Calculated properties

According to r2SCAN + spin-orbit coupling, mobile electrons in Mg(H2PO4)2·2H2O (space group No. 14) has an absolute Seebeck coefficient S(T = 300 K) at doping level N = 1e+18 cm⁻³ of -404 μV/K, an absolute Seebeck coefficient S(T = 300 K) at doping level N = 1e+19 cm⁻³ of -213 μV/K and an absolute Seebeck coefficient S(T = 300 K) at doping level N = 1e+20 cm⁻³ of -68 μV/K. According to r2SCAN + spin-orbit coupling, mobile electrons in Sr2Ta2O7 (space group No. 63) has an absolute Seebeck coefficient S(T = 300 K) at doping level N = 1e+18 cm⁻³ of -501 μV/K, an absolute Seebeck coefficient S(T = 300 K) at doping level N = 1e+19 cm⁻³ of -306 μV/K, an absolute Seebeck coefficient S(T = 300 K) at doping level N = 1e+20 cm⁻³ of -129 μV/K and an absolute Seebeck coefficient S(T = 300 K) at doping level N = 1e+21 cm⁻³ of -37 μV/K. At the HSE06 + spin-orbit coupling level, mobile electrons in GeAs2 (space group No. 55) shows an absolute Seebeck coefficient S(T = 300 K) at doping level N = 1e+18 cm⁻³ of -374 μV/K, an absolute Seebeck coefficient S(T = 300 K) at doping level N = 1e+19 cm⁻³ of -201 μV/K, an absolute Seebeck coefficient S(T = 300 K) at doping level N = 1e+20 cm⁻³ of -103 μV/K and an absolute Seebeck coefficient S(T = 300 K) at doping level N = 1e+21 cm⁻³ of -41 μV/K. At the r2SCAN + spin-orbit coupling level, hole transport in Ca4SnSe5 (space group No. 12) shows an absolute Seebeck coefficient S(T = 300 K) at doping level N = 1e+18 cm⁻³ of 610 μV/K, an absolute Seebeck coefficient S(T = 300 K) at doping level N = 1e+19 cm⁻³ of 412 μV/K, an absolute Seebeck coefficient S(T = 300 K) at doping level N = 1e+20 cm⁻³ of 221 μV/K and an absolute Seebeck coefficient S(T = 300 K) at doping level N = 1e+21 cm⁻³ of 74 μV/K.